Calculated properties

At the r2SCAN+D3(BJ) level, C6N4 (P21/c) (at 1.5 GPa) shows a lowest Γ-point phonon frequency excluding acoustic modes (imaginary reported as negative) of 53.52 cm-1.

At the PET-MAD-S 1.6 (machine-learned potential) level, TlGaCl5F (P1) shows a K0 of 31 GPa.

According to PBEsol, Li6AsBi (P-6m2) has a V/N of 18 Å³/atom.

At the r2SCAN level, FePdCu2 (P4mm) (uniaxially strained by -2% along [100]) shows a total magnetic moment per atom of 0.8 μB per atom.

At the EAM (force field) level, Ti2TaW3 (P3m1) shows a C44 of 68.73 GPa, a Poisson's ratio (Hill) of 0.298, an aggregate compressional wave velocity VP of 4.698 km/s, a speed of sound (shear waves, polycrystal) of 2.518 km/s and a θD from elastic constants of 326.1 K.

According to PBEsol+DMFT, ZrTiSnSe6 (P3m1) (+1.5% uniaxial strain along [0001]) has a largest lasting magnetic moment of any d shell in the paramagnetic regime of 0.038 μ_B and a max. d-shell μ_inst of 1.438 μ_B.

According to HSE06, LiYSn2 (I4/mmm) has a lowest Γ-point phonon frequency excluding acoustic modes (imaginary reported as negative) of 82.02 cm-1.

According to PBEsol, Ge4RuP4 (P1) (under biaxial strain of +3% in the (001) plane) (remark: without LO-TO splitting) has a highest phonon wavenumber at q = 0 (without LO–TO splitting) of 398 cm-1.

At the PBEsol level, chalcopyrite zinc tin nitride (uniaxially strained by +2% along [001]) shows an E_strain of 1.843 meV/atom and a σ (uniaxial, tension positive) of 2.329 GPa.

According to MACE-MPA-0 (machine-learned potential), ScAl4As5 (I-4) has a formation enthalpy of -0.5 eV/atom.

At the r2SCAN level, InAl3AsSb3 (Cm) (under biaxial strain of +3% in the (001) plane) shows a lowest Γ-point phonon frequency excluding acoustic modes (imaginary reported as negative) of 46.39 cm-1.

At the LDA level, gallium(III) nitride (Cmc2_1) shows a computed bandgap energy of 2.0 eV. Experiment gives GaN (2H, P63mc) a band gap of 3.39 eV (300 K).